Computed values

Compound & Case & Method & Remark & Final-state mean Bader charge of surface indium bonded to 1 added H [e] \\
\hline
InP (110) surface, bare before adsorption, with 10.9 × 10¹⁴ H atoms/cm² adsorbed & 1.47 nm² slab cell & r2SCAN+rVV10 & a rebuilt layer, which a real surface needn't reach & 0.85 \\